Computed values

1. monoclinic hafnium oxide [P21/c, no. 14], Cu–Y complex (Cu_i–Y_Hf), charge -1, spin 1/2, about C1 symmetry, nucleus: Hf with 7 O at 2.04 to 2.26 Å, 4.28 Å from the atom with the most spin: r2SCAN on HSE06 geometries (remark: this charge is never the stable one) atomic spin population (Voronoi partitioning) 0.021 electrons
2. 4H-silicon carbide, Re on the Si site (Re_Si), 4H polytype, charge 0, spin 1/2, on the hexagonal site of Si, about Cs symmetry, nucleus: Si with 4 C at 1.88 to 1.89 Å, 3.13 Å from the atom with the most spin: PBEsol on HSE06 geometries (remark: a mean over unlike nuclei or directions) atomic spin population (Voronoi partitioning) 0.019 electrons